crystal & symmetry & functional & remark & heat of formation [eV per atom] \\
\hline
ZrMo2Se2Te4 & P3m1 & SCAN & doubtful: it includes the strain energy of another functional's geometry & -0.62 \\
Rb$_{3}$CoH$_{6}$ & Fm$\bar{3}$m & PBEsol & - & -0.25 \\
MoMnBr$_{5}$ & C2/c & vdW-DF-C09 & doubtful: it includes the strain energy of another functional's geometry & -0.89 \\
W2Mo2P5As3 & Cm & PBEsol & - & -0.39 \\
Re$_{5}$Fe & Cmmm & PBEsol & - & 0.07 \\
Ga$_{3}$O & P6$_{3}$22 & r2SCAN & - & -0.28 \\
HgZn5S5Se & P3m1 & HSE06 & doubtful: it includes the strain energy of another functional's geometry & -0.78 \\
Ca$_{2}$CoPtN & P4/mmm & revTPSS & doubtful: it includes the strain energy of another functional's geometry & -0.56 \\